At the r2SCAN+rVV10 level, the etch step (*Si)Si(OH)3 + H2O(g) → *SiH + Si(OH)4(g) (H2O breaking the last Si-Si back bond) on Si(111) with a full layer of H, one on each top Si atom (simulation cell with a 1.15 nm² cross-section parallel to the surface) (remark: not checked against measurements; the reference surface relaxed to a lower form) shows an adsorption energy of the reactant in the initial state, negative when bound of -0.50 eV, an energy of reaction between the separated reactants and the separated products of -0.87 eV, a reaction energy from the separated reactants to the adsorbed products, before desorption of -1.12 eV and a reaction energy of the product desorption step of 0.25 eV.
According to RPBE//r2SCAN+rVV10, the etch step (*O)2SiF2 + CH2F2(g) → (*O)SiF3 + *OCH2F (CH2F2 breaking the Si-O back bond) on SiO₂(0001) (α-quartz, 9.7 geminal SiOH/nm²) (computational cell spanning 1.44 nm² in the surface plane) (remark: not checked against measurements) has an energy of adsorption before reaction (negative = favourable) of -0.01 eV, an E_rxn (product minus isolated reactants) of 2.68 eV and a reaction energy from separated reactants to product at the most favorable site found of 1.58 eV.